Crystal, Case, Theory, Remark, Result
gaseous TaH2Cl⁺, "doublet, cation of: chlorodihydridotantalum", ωB97X-D3(BJ), -, center-to-ligand Ta-H separation 1.733 angstrom; Ta–Cl separation 2.171 angstrom; minimum bond angle θ(Cl–Ta–H) 106 deg; largest angle subtended at Ta by Cl and H 107 deg; H–Ta–H valence angle 112 deg
gas-phase abstraction TaH3Cp2 + OH → TaH2Cp2 + H2O, -, ωB97X-D3(BJ), -, R_Ta–H (reacting bond in reactant 1) 1.77 angstrom; Mayer bond order of the reacting Ta-H bond in the first reactant 0.92; Hirshfeld charge of Ta in the first reactant 0.25 e
gaseous TaH2Cl⁻, "quartet, anion of: chlorodihydridotantalum", ωB97X-D3(BJ), a ground state's spin is unsure, center-to-ligand Ta-H separation 1.842 angstrom; Ta–Cl separation 2.402 angstrom; bond angle ∠(Cl–Ta–H) 118 deg; H–Ta–H valence angle 112 deg